Computed values

crystal  symmetry  case  method  result
AgNCO  R-3, no. 148  -  HISS  computed width of the largest electronic gap close to EF 5.010 eV; computed occupied-unoccupied gap 5.010 eV
Cs2Pt3Te4  Fmmm  neutral O interstitial, 36-atom cell, from the pure elements  PBEsol  ΔEf -0.5 eV
Zr2RhAu6(100) slab  C2/m, no. 12  12.0 Å thick film  HSE06  vacuum work function 4.3 eV
BaMg3La2  P4/mmm  neutral O interstitial, 24-atom cell  HSE06  density of states within about 0.4 eV of the Fermi energy 0.792 states/eV per atom
Ru3Rh  Imm2  (100) surface, 8.1 Å film  PBEsol  vacuum work function 4.6 eV
InGaSe2  C2/m  sheet, 2 layers  PBEsol+D3  ionization potential (IP) 5.4 eV
Zr2IrPt3Si4  P-4m2, no. 115  neutral native Si interstitial, 40-atom host supercell  LDA  density of states within about 0.4 eV of the Fermi energy 0.318 states/eV per atom
Sc6ReO12  R-3  neutral Sc vacancy, 38-atom cell  HSE12s  computed width of the largest electronic gap close to EF 2.498 eV; computed occupied-unoccupied gap 2.498 eV; total spin magnetic moment of the cell 1 Bohr magnetons; maximum atom-resolved spin moment 0.828 Bohr magnetons